Simulation summary

compound  space group  functional  hafnium electric field gradient (V_zz) [×10²¹ V/m²]  η_Q(Hf)  magnitude of e²qQ/h at the Hf site [MHz]  highest Hf NQR frequency [MHz]
ordered Hf0.2Zr0.8Co  P4/mmm, No. 123  r²SCAN  1.60  0.00  130  27.9